Simulation summary

Q: What does RPBE-D3//r²SCAN+rVV10 give for C₂H₆ on pristine cubic (bixbyite) In₂O₃(111) (associative (non-dissociative) adsorption at 0.56 nm⁻²)?
A: The adsorption energy (negative if bound) is -0.30 eV.

Task: estimate the LAK + Boltzmann transport with a constant mean free path result for Pt₅Ti₃ in Ibam, No. 72 (at the r2SCAN equilibrium geometry, lattice constants ordered a < c < b) (remark: not checked against measurements).
Answer: transverse orbital magnetoresistance Δρ/ρ (averaged over three axes, with field times mean free path at 100 T nm) 2.4 %, transverse orbital magnetoresistance Δρ/ρ (averaged over three axes, with field times mean free path at 1000 T nm) 56 %, longitudinal orbital magnetoresistance Δρ/ρ (averaged over three axes, with field times mean free path at 100 T nm) 1.3 % and longitudinal orbital magnetoresistance Δρ/ρ (averaged over three axes, with field times mean free path at 1000 T nm) 20 %

Q: What does DD-PBE0 on HSE06 geometries give for an Au substitutional on Hf in m-HfO₂ (charge -2, spin 1/2, about C1 symmetry, nucleus: Au with 4 O at 2.06 to 2.23 Å, part of the defect and with the most spin)?
A: The net spin on the atom (in its Voronoi cell) is 0.548 electrons.

Q: What does r²SCAN give for Ru migration by the vacancy mechanism in NbB2 in P6/mmm (on Nb's site, paired with a vacancy of Nb)?
A: The Bader charge of Ru (in the lowest state) is 0.08 e, the magnetic moment of Ru (in the lowest state) is 0.0 μB, the relaxation volume (in the lowest state) is -4.1 Å³ and the shortest Ru-B distance (in the lowest state) is 2.18 Å.

Task: estimate the r²SCAN ΔSCF result for the nearest metal to an H on metal at an O vacancy holding one H (charge -1; with two electrons trapped on metals) in amorphous InGaZnO_x (In/Ga/Zn molar ratio 2/1/3) (remark: not checked against measurements; a learned potential made the glass; without the cell's charged background, about 0.2 eV higher per unit of positive charge; some sites may ionize in a larger cell; some sites include a lasting rearrangement of the glass; most sites are probably less stable than at charge +1).
Answer: core-level Zn 2p binding-energy shift (relative to its element's mean in the defect-free film, mean over 5 sites where that is Zn) 0.36 eV, core-level Zn 2p binding-energy shift (relative to its element's mean in the defect-free film, lowest of 5 sites where that is Zn) -0.06 eV and core-level Zn 2p binding-energy shift (relative to its element's mean in the defect-free film, highest of 5 sites where that is Zn) 0.60 eV

Task: estimate the RPBE//rev-vdW-DF2 result for the decomposition of surface-bound MoO(OH)Cl₂ to surface-bound MoO₂Cl₂ and hydrogen adatom on Mo(111) (remark: this method puts whole depositions too far uphill).
Answer: reaction energy (each species adsorbed separately) -0.54 eV

Q: What does r²SCAN give for tetragonal (P42/nmc) ZrO2 with Er on 6.25% of the cation sites and compensating vacancies on 1.56% of the O sites (clamped to the polar phase's (111) plane at +2% biaxial strain, in its own lowest orientation, one quasi-random Zr30Er2O63 cell) (remark: not checked against measurements; the tetragonal cell is distorted, and is tetragonal only on average)?
A: The mean optical permittivity is 4.94.

Task: estimate the B3LYP-D4/C-PCM with no outer waters result for aqueous [VF(H2O)5]⁺ (octahedral, quartet).
Answer: O-H bond length of the most positive H 0.971 Å, zero-point energy 322.8 kJ/mol and coordination number of V 6